DFT results

| Formula | Symmetry | System | Method | Lattice thermal conductivity [W/(m K)] | Isotopically pure lattice thermal conductivity [W/(m K)] | Lattice thermal conductivity in 100 nm grains [W/(m K)] | Lattice thermal diffusivity [mm²/s] | Isochoric heat capacity [MJ/(m³ K)] | Heat capacity weighted anharmonic linewidth percent of frequency |
|---|---|---|---|---|---|---|---|---|---|
| CaSb2Te4 | R-3m, No. 166 | T = 300 K | r²SCAN+rVV10 | 2.1 | 2.1 | 1.6 | 1.7 | 1.23 | 1.9 |
| ZnInGaTe2Se2 | P1, No. 1 | T = 300 K | r²SCAN+rVV10 | 5.1 | 5.2 | 2.6 | 3.7 | 1.38 | 1.0 |